Simulation summary

Task: estimate the optB88-vdW//rev-vdW-DF2 result for the Mo(110) surface reaction cyclo[CH(O)CH2CH2CHCHCH]* → 1,3-cyclohexadiene* + O* (chd: 1,3-cyclohexadiene) (remark: the same calculation in rev-vdW-DF2 missed its lab check).
Answer: energy barrier for the surface reaction from the adsorbed initial state 0.29 eV

Task: estimate the r2SCAN+rVV10 result for antipolar orthorhombic Hf0.5Zr0.5O2 (Pbca) with 6.25 cat.% La, 6.25 cat.% Al and charge-compensating oxygen vacancies (3.12% of O sites) (zero pressure, one Hf14Zr14La2Al2O62 SQS) (remark: not checked against measurements).
Answer: shortest pseudocubic lattice parameter 5.050 Å, middle pseudocubic lattice parameter 5.111 Å and longest pseudocubic axis 5.198 Å

Task: estimate the HSE06 result for an O atom (bonded to 3 Al at 1.82 to 1.91 Å; 5.2 Å from the defect's centre; 1.4 Å into the amorphous Al2O3 from the interface at the N face (000-1) of Al0.25Ga0.75N) at an O vacancy (charge +2; 2.9 Å into the amorphous Al2O3 from the interface at the N face (000-1) of Al0.25Ga0.75N) in a stack of Al2O3/Al0.25Ga0.75N(0001) stack (remark: one small model of the interface; the glass has partly ordered; includes a wider rearrangement of the stack; atoms move off their sites).
Answer: ground-state O partial charge from intrinsic atomic orbitals -0.86 e

Task: estimate the detailed balance with unit sticking on r2SCAN+rVV10//rev-vdW-DF2 result for SiH2Br2 adsorbed on Si-terminated C54-TiSi2(111) (remark: the same calculation in rev-vdW-DF2 missed its lab check on binding energies; some starts fell apart, so it may be short-lived).
Answer: log₁₀ of the desorption rate coefficient in s⁻¹ at 200 °C 10.6, log₁₀ of the desorption rate coefficient in s⁻¹ at 300 °C 11.6 and log₁₀ of the desorption rate coefficient in s⁻¹ at 400 °C 12.3

Q: What does scalar-relativistic r2SCAN give for an isolated neutral Na–Hg atom pair (lowest-energy state found, zero impact parameter, as a function of c.m. collision energy) (remark: not checked against measurements)?
A: The apsis of the collision at 1 eV is 2.239 Å, the apsis of the collision at 3 eV is 1.953 Å, the apsis of the collision at 10 eV is 1.616 Å, the apsis of the collision at 30 eV is 1.325 Å, the apsis of the collision at 100 eV is 1.032 Å and the apsis of the collision at 300 eV is 0.779 Å.

Task: estimate the rev-vdW-DF2 on r2SCAN+rVV10 geometries result for the reaction Si-C + H2 → Si-H + H-C of one molecule with one Si-C bond in non-crystalline SiC hydrogenated to 42 at.% H (cell formula Si40C44H60) (for cleavage of one typical Si–C bond of length 1.88 Å, Si center bound to 4 C, departing C bound to 2 H and 2 Si, angles at C of 107°, 108° and 111° to the bond) (remark: the same calculation in r2SCAN+rVV10 missed its lab check on reaction energies; the glass is a bond-switching model).
Answer: ΔE_rxn (vs. free molecule + empty glass, negative = favourable) 1.10 eV

Q: What does r2SCAN give for strontium- and hafnium-codoped wurtzite GaN, with 4.17% and 4.17% of cation sites occupied, respectively (zero pressure, one Ga44Sr2Hf2N48 SQS) (remark: not checked against measurements)?
A: The electromechanical coupling coefficient k_t² is 2.3 %.

Task: estimate the r2SCAN result for an In atom (bonded to 5 O at 2.05 to 2.47 Å) in amorphous InGaZnO_x (In/Ga/Zn molar ratio 4/1/1) (pristine structure from quench run 3) (remark: such values missed their lab check, which had only other elements; a learned potential made the glass).
Answer: ¹¹⁵In quadrupole coupling C_Q (eQV_zz/h) -251 MHz and quadrupolar asymmetry 0.86

Task: estimate the optB88-vdW//rev-vdW-DF2 result for MoO2Br2* → MoO2Br* + Br* on the Si-terminated Mo3Si(110) surface (remark: the same calculation in rev-vdW-DF2 missed its lab check; it probably has a faster way to split).
Answer: energy barrier for the surface reaction from the adsorbed initial state 0.48 eV and saddle-point energy with respect to the gaseous reactant -2.86 eV

Task: estimate the r2SCAN on HSE06 geometries result for interstitial N in β-Ga2O3 (C2/m) (charge 0, spin 1/2, about C1 symmetry, nucleus: Ga with 3 O at 1.82 to 1.84 Å and 1 N at 1.89 Å, 1.89 Å from the atom with the most spin) (remark: the isotropic part lacks core polarization; in a test radical the isotropic part was over 25% off the all-electron value).
Answer: ⁶⁹Ga isotropic hyperfine coupling -79.2 MHz and anisotropic part (A∥ − a_iso)/2 of the ⁶⁹Ga hyperfine interaction 5.41 MHz

Q: What does r2SCAN+rVV10 give for an inhibitor layer of 3-hexyne (bound by hexyne + H* → C6H11*) on amorphous WO3 with an OH density of 4.1 nm⁻², as a model of native W oxide (supercell area 1.46 nm², surface density 0.7 molecules per nm²) (remark: one patch of a glass that a learned potential made)?
A: The HOMO level of the slab relative to vacuum is -6.11 eV and the E_LUMO of the slab relative to E_vac is -5.10 eV.

Q: What does a collision-limit estimate on ωB97M-V//PBE0-D3(BJ) give for the gas-phase reaction GeCl3(NH2) → GeCl2(NH2) + Cl (remark: not checked against measurements)?
A: The upper-limit estimate of log10(k∞ / s⁻¹) at T = 200 °C is -24.3, the upper-limit estimate of log10(k∞ / s⁻¹) at T = 300 °C is -17.1 and the upper-limit estimate of log10(k∞ / s⁻¹) at T = 400 °C is -12.0.

Q: What does HSE06 on r2SCAN+rVV10 geometries give for polar orthorhombic (Pca21) ZrO2 with Y on 6.25% of the cation sites, Ge on 3.12% of the cation sites and compensating vacancies on 1.56% of the O sites (stress-free, one quasi-random Zr29Y2GeO63 cell, uniform polarization reversal through the tetragonal structure) (remark: not checked against measurements)?
A: The switching barrier Eb is 32.1 meV per formula unit.

Q: What does r2SCAN+rVV10 give for a Hf0.5Zr0.5O2(001) thin-film capacitor (polar Pca21 phase, SrO-terminated SrVO3(001) electrodes, short-circuited) (8 cation planes thick, ordered alloy, cubic perovskite SrVO3 strained to fit the film, abrupt single-domain model, polarization counted from cubic fluorite) (remark: not checked against measurements)?
A: The algebraically smaller principal strain of the electrode made commensurate with the film (compression negative) is -6.8 % and the upper principal value of the electrode's lattice-mismatch strain when fitted to the film (positive if stretched) is -2.9 %.

Task: estimate the optB88-vdW//rev-vdW-DF2 result for SiCl3CH3 adsorbed on Si-terminated TaSi2(10-12) (remark: the same calculation in rev-vdW-DF2 missed its lab check on binding energies).
Answer: ΔG_ads (harmonic approximation, 200 °C, 10 Pa) 0.67 eV, ΔG_ads (harmonic approximation, 300 °C, 10 Pa) 0.91 eV and ΔG_ads (harmonic approximation, 400 °C, 10 Pa) 1.14 eV

Q: What does r2SCAN give for N on O's site in amorphous In-Ga oxide (In:Ga = 1:1) (charge -1, as a nitride ion, with N bonded to In at 2.06 Å, In at 2.07 Å, In at 2.09 Å) (remark: a learned potential made the glass)?
A: The harmonic wavenumber of the highest localised defect vibration (host immobilised) is 649 cm⁻¹ and the net charge on that N (Bader partitioning) is -1.45 e.